Formula & Space group & System & Theory & Remark & Result \\
\hline
perovskite-phase SrZrO3 with Si occupying 1 of the Zr sites in 8 formula units & - & fully optimized at 0 GPa, space group R-3, pseudocubic axes chosen so that a ≤ b ≤ c & r²SCAN+rVV10 & this method missed its lab check & soft-mode frequency along a 73 cm-1; soft-mode frequency along b 73 cm-1; soft-mode frequency along c 73 cm-1; soft-mode share of the ionic permittivity along a 0.19; soft-mode share of the ionic permittivity along b 0.19; soft-mode share of the ionic permittivity along c 0.19 \\
pristine p(2×2)-reconstructed Ge(100) with buckled dimers & - & surface Ge atom (bonded to 3 Ge, and to Co of the adsorbate; 0.5 Å below the adsorbate-free surface's top heavy atom) beside intact adsorbed CoCp(CO)2, adsorption density 0.78 nm⁻² & r²SCAN ΔSCF on r²SCAN+rVV10 geometries & its lab check passed, but had no case like this; a 3p hole stands in for the 3d one & core-level Ge 3d5/2 binding energy (from the vacuum level of the adsorbate-free surface, calibrated to one measured line) 33.83 eV; core-level Ge 3d5/2 binding-energy shift (relative to the substrate's own line) 0.03 eV; initial-state part of the Ge 3d5/2 shift (relative to the substrate's own line) 0.10 eV; final-state (screening) part of the Ge 3d5/2 shift (relative to the substrate's own line) -0.07 eV \\
a-In-Ga-O (cation ratio In:Ga = 1:1) & - & O atom (bonded to 3 In and 1 Ga; 3.12 Å from the defect) at interstitial H (charge +1; as a hydroxyl; nearest metals Ga at 2.4 Å, Ga at 2.5 Å, In at 2.6 Å, In at 2.6 Å and In at 2.7 Å) & DFT-r2SCAN & such values missed their lab check; a learned potential made the glass & quadrupole coupling C_Q of ¹⁷O -3.18 MHz; field-gradient asymmetry η 0.64 \\
rutile SnO2 & P42/mnm & scandium substituting for tin, charge 0, spin 1/2, about Cs symmetry, nucleus: Sn with 6 O at 2.05 to 2.07 Å, 4.84 Å from the atom with the most spin, mean of 2 alike & PBEsol on HSE06 geometries & - & net spin on the atom (in its Voronoi cell) -0.001 electrons \\
Ta2C & P-3m1 & tin substituting for carbon & RPBE on r²SCAN geometries & not checked against measurements & solution energy (against bulk Sn and diamond) 9.23 eV \\
gas-phase reaction Ir(hfac)(CO) + CH3OH → IrH(CH3O)(hfac)(CO) & - & hfac: hexafluoroacetylacetonate & ωB97X-D3(BJ) & - & O-H distance (broken bond, in the product) 2.84 Å; O-H Mayer bond order (broken bond, in the product) 0.04; Ir-O distance (new bond in the product) 1.92 Å; Ir-O Mayer bond order (new bond in the product) 0.89; Ir-H distance (new bond in the product) 1.53 Å; Ir-H Mayer bond order (new bond in the product) 0.95 \\
2H-WS2 & P63/mmc & molybdenum substituting for tungsten paired with the hydrogen interstitial, 2H polytype, at the measured lattice, charge +1, atom: Mo with 6 S at 2.40 Å, part of the defect & DFT-r2SCAN & - & Bader charge of Mo (ground state) 1.22 e \\
wurtzite AlN & - & carbon substituting for nitrogen paired with zirconium substituting for aluminum, most stable configuration of each charge state & DFT-r2SCAN & not checked against measurements & lowest principal value of the elastic dipole (positive if it expands the crystal) (charge 0) 9.4 eV; middle principal value of the elastic dipole (positive if it expands the crystal) (charge 0) 19.1 eV; highest principal value of the elastic dipole (positive if it expands the crystal) (charge 0) 19.1 eV \\
amorphous In-Ga-Zn oxide (In:Ga:Zn = 2:3:1) & - & O atom (bonded to 2 In and 1 Ga at 1.81 to 2.14 Å), defect-free, quenched sample 3 & LAK on r²SCAN geometries & such values missed their lab check; a learned potential made the glass & quadrupole coupling C_Q of ¹⁷O 4.59 MHz \\
polar Pca2_1 HfO2(111) slab between the (0001) faces of two ruthenium electrodes shorted together & - & 6 cation planes thick, hcp Ru strained to fit the film, abrupt single-domain model, polarization counted from cubic fluorite, with 1/2 N added for each outermost cation at its top interface, polarized away from the top interface & r²SCAN+rVV10 & the same calculation in HSE06 missed its lab check & electron barrier (interface that the polarization points away from) 2.48 eV; electron barrier (interface that the polarization points toward) 2.31 eV; hole barrier (interface that the polarization points away from) 2.45 eV; hole barrier (interface that the polarization points toward) 2.62 eV \\
single free layer of graphene & - & recoil ejection of C from the surface, kick 25° from the outward normal at a random open azimuth to the outermost C atom with 3 C-C bonds to the surface, 3.91 nm² cell at 0 K, single trajectory after a 22.07 eV recoil & r²SCAN molecular dynamics & - & force pulling the C back (at 35.94 fs) 0.58 eV/Å; force pulling the C back (at 44.63 fs) 0.26 eV/Å \\
a-InGaZnO (In:Ga:Zn = 3:2:1) & - & O atom (bonded to 2 In and 1 Ga; 2.75 Å from the defect) at an O vacancy holding two H (charge 0; as two H on metals; the missing O was bonded to 3 In and 1 Ga; nearest metals In at 2.1 Å, Ga at 2.2 Å, In at 2.4 Å, In at 2.4 Å and Ga at 3.7 Å) & LAK on r²SCAN geometries & such values missed their lab check; a learned potential made the glass & quadrupole coupling C_Q of ¹⁷O 4.73 MHz \\